Simulation summary

formula & symmetry & case & functional & remark & result \\
\hline
(101)-oriented α-cristobalite SiO$_2$ with a single-silanol surface concentration of 4.9 × 10¹⁴ cm⁻² & - & C atom (in a molecule with no bond to the surface; bonded to 4 C) of intact adsorbed tBuCOOH, coverage = 0.61/nm2 & PBEsol ΔSCF on r2SCAN+rVV10 geometries & not checked against measurements & core-level C 1s binding-energy shift (relative to C bonded to 4 C in gaseous tBuCOOH) -0.11 eV \\
alpha-Al2O3 & R-3c & C on O's site next to Ga on Al's site, charge -2, atom: C with 1 Ga at 1.86 Å and 4 Al at 1.88 to 2.01 Å, part of the defect & PBEsol ΔSCF on r2SCAN geometries & such values missed their lab check; less sure, as charge may have moved towards the hole & C 1s core-level binding energy shift relative to substitutional C on the Al site in charge state +1 -11.43 eV \\
amorphous HfO$_2$ bearing 6.7 OH groups per square nanometer & - & C atom (bonded to 3 H and Ga; one of 3 alike) of intact adsorbed GaMe3, coverage = 0.84/nm2 & HSE06 ΔSCF on r2SCAN+rVV10 geometries & not checked against measurements; one small patch, and a learned potential made the glass & C 1s core-level shift relative to C bonded to 3 H and Ga in gas-phase GaMe3 -2.10 eV \\
bare Mo(110) & - & C atom (in C12H11Mo; bonded to 2 C, and to 3 Mo of the surface) of reacted Mo(C6H6)2 (split into C12H11Mo (on Mo) and H (on Mo)), coverage 0.89 per nm² & r2SCAN ΔSCF on r2SCAN+rVV10 geometries & not checked against measurements; other products may be lower & core-level C 1s binding-energy shift (relative to C bonded to H, 2 C and Mo in gaseous Mo(C6H6)2, after adding the adsorbate-free surface's work function) -1.78 eV; initial-state part of the C 1s shift (relative to C bonded to H, 2 C and Mo in gaseous Mo(C6H6)2, after adding the adsorbate-free surface's work function) 1.12 eV; final-state (screening) part of the C 1s shift (relative to C bonded to H, 2 C and Mo in gaseous Mo(C6H6)2, after adding the adsorbate-free surface's work function) -2.90 eV \\